- substitutional Si at the Al site 4.9 Å below the Al/Sc-terminated Al₃Sc(111) surface: rev-vdW-DF2 height of Si relative to the top atomic plane of the clean surface -4.95 Å, Δr(Si) relative to the lattice site 0.03 Å, r(Si–nearest Sc) 2.79 Å, r(Si–nearest Al) 2.90 Å, Si Bader charge -1.39 e, maximum host-atom displacement 0.11 Å
- amorphous mixed oxide of indium, gallium and zinc in the atomic proportions 4:2:3, Zn atom (bonded to 4 O at 1.95 to 2.02 Å), pristine, quenched model 5: r²SCAN (remark: such values missed their lab check; a learned potential made the glass) C_Q (e²qQ/h) of ⁶⁷Zn 19.0 MHz, quadrupole asymmetry parameter η 0.51